Simulation summary

beta′-Ni<sub>2</sub>TiAl(331) surface, non-spin-polarized; r2SCAN; work function 3.94 eV
BaPt<sub>3</sub>In<sub>2</sub>(10-10) surface (P6/mmm, no. 191); r2SCAN; work function 2.92 eV
Sc<sub>2</sub>RuAu(110) surface (Fm-3m, no. 225); r2SCAN+rVV10; work function 4.03 eV
LaAl<sub>2</sub>Ge<sub>2</sub>(10-11) surface (P-3m1, no. 164); r2SCAN+rVV10; work function 3.38 eV